Calculated properties

[r²SCAN with the gap of HSE06, with independent particles] orthorhombic Mg3MoN4 (Pmn21): n_max at 532 nm = 2.42
[r²SCAN with the gap of HSE06, with independent particles] orthorhombic Ga2AlN3 (Imm2): n_max at 532 nm = 2.22
[r²SCAN with the gap of HSE06, with independent particles] orthorhombic beryllium silicon nitride: n_max at 532 nm = 2.08
[r²SCAN with the gap of HSE06, with independent particles] SrSiN2 (P21/c): n_max at 532 nm = 2.14
[r²SCAN with the gap of HSE06, with independent particles] tetragonal MgGa2SnN4 (I-42m): n_max at 532 nm = 2.49
[r²SCAN with the gap of HSE06, with independent particles] rhombohedral ordered MgSe0.2S0.8 (R-3m): n_max at 532 nm = 2.37
[r²SCAN with the gap of HSE06, with independent particles] In2HfO5 (Pnma): n_max at 532 nm = 2.15